Simulation summary

Formula, Symmetry, System, Method, Remark, Result
TaLaSrBaO6, "Cm, No. 8", -, DFT (PBEsol), doubtful: the cell and its end members may not have kept one structure, excess enthalpy over a mechanical mixture of C2/m Ba2LaTaO6 and C2/m Sr2LaTaO6 3.879 meV atom⁻¹
VMgO3, "Cmcm, No. 63", "Co dopant on a Mg site (Co_{Mg}), 1 of 6 replaced", BEEF-vdW, doubtful: it includes the strain energy of another functional's geometry, ΔE_sub 4.59 eV